When the etch step Cl(g) → Cl (on its neighbour Si), with the surface's Si-Si parted (the first reaction of Cl• near the C-Si back bond of (*Si)2CCl2; once the site has reacted with 1 Cl2; C in place of the reacting Si atom) on Si(100)-(2×1):Cl with one Cl on each dimer atom (surface area of 1.18 nm² per cell) is calculated with HSE06-D3(BJ)//r2SCAN+rVV10 (remark: this method missed its lab check on barriers; a lower path may exist; a structure isn't fully relaxed; another bond may react more easily; includes the strain of a crowded layer; its electronic state is in doubt; semilocal DFT tends to lower or remove radicals' barriers; the etchant has already bound at the start; the path was followed in a higher electronic state; the saddle may be that of another motion), the forward barrier measured from an intermediate is 0.33 eV and the overall activation energy, taken as the largest climb from any state to a later one is 0.33 eV.
When a free-standing (001) film of 2 cation layers cut from tetragonal (P42/nmc) HfO2 (indexed on a 3.6 × 3.6 × 5.2 Å cell, with 2 H2O taken up on each face per 25 Å² cell) is calculated with r2SCAN+rVV10 (remark: not checked against measurements; it may have no barrier to the lower form; sensitive to the arrangement of H; only metastable), the interlayer spacing between cation layers 1 and 2 (numbered from the surface with the higher vacuum level) is 2.540 Å.
We ran DFT-r2SCAN on an O atom (bonded to 3 In and 1 Ga; 2.96 Å from the defect) at an O vacancy (charge +2; the missing O was bonded to 2 In and 2 Ga; nearest metals Ga at 2.4 Å, In at 2.5 Å, Ga at 2.6 Å, In at 2.9 Å and In at 3.6 Å) in amorphous In-Ga-Zn-O (In:Ga:Zn = 2:3:1) (remark: not checked against measurements; a learned potential made the glass; without the cell's charged background, about 0.2 eV higher per unit of positive charge; with the core hole its sign may differ) and found that its O 1s BE shift (initial state only) vs. mean O BE of the defect-free film is 1.02 eV and its O 1s binding energy shift in the initial-state approximation, relative to the same atom without the defect is 0.53 eV.
When an In atom (bonded to 5 O; 3.95 Å from the defect) at interstitial H (charge +1; as a hydroxyl; nearest metals In at 2.4 Å, In at 2.4 Å, In at 2.7 Å, Ga at 2.7 Å and Ga at 2.9 Å) in amorphous In-Ga oxide (In:Ga = 2:1) is calculated with DFT-r2SCAN (remark: such values missed their lab check, which had only other elements; a learned potential made the glass; the sign means little, as η is near 1), the ¹¹⁵In nuclear quadrupole coupling constant (C_Q) is 193 MHz and the EFG asymmetry parameter η is 0.94.
We ran optB88-vdW//rev-vdW-DF2 on the reaction H2O* → OH* + H* on Mo(110) precovered with 2.3 acac per nm² (1.75 nm² cell, acac: acetylacetonate) (remark: the same calculation in rev-vdW-DF2 missed its lab check on clean surfaces' barriers; the layer has a lower arrangement that the search missed; the barrier may be too high, as the path starts above the reactants' lowest state; the clean surface's cell may differ in width) and found that its coverage-induced shift of the transition-state energy from its clean-surface value, both relative to the gas phase is 0.30 eV.
We ran r2SCAN on HSE06 geometries on a nearest-neighbor Ca(Al)–Zr(Al) pair in 2H-AlN (charge -1, spin 1/2, about Cs symmetry, nucleus: Al with 4 N at 1.89 to 1.90 Å, 5.29 Å from the atom with the most spin) and found that its ²⁷Al CQ is 2.04 MHz and its Voronoi spin population of the atom is 0.003 electrons.
We ran DFT-r2SCAN on Br(i) diffusion in titanium silicide Ti5Si3 (P63/mcm) (highest-lying saddle configuration for diffusion in 3D, bromine neighboured by 2 Si and 6 Ti, host silicon dislodged from lattice sites) and found that its lowest of the three local vibrational mode energies of Br (host atoms fixed) is 23 meV, its Br vibrational energy ħω (middle of three modes, frozen host lattice) is 27 meV and its highest vibrational mode energy ħω of Br (host atoms fixed) is 31 meV.
We ran DFT-HSE06 on a Ru(Ge) center in rutile GeO2 (P42/mnm) (charge +1, spin 3/2, about D2h symmetry, nucleus: O with 2 Ge at 1.90 to 1.95 Å and 1 Ru at 1.91 Å, 1.91 Å from the atom with the most spin, mean of 4 alike) and found that its ¹⁷O Fermi contact term is -3.74 MHz, its ¹⁷O anisotropic HFCC A_aniso (A∥ = A_iso + 2A_aniso) is -6.31 MHz, its eQV_zz/h at the ¹⁷O nucleus is 6.36 MHz, its EFG asymmetry parameter η is 0.13, its Voronoi spin population of the atom is 0.143 electrons and its integrated s spin density inside the atomic PAW sphere is 0.002 electrons.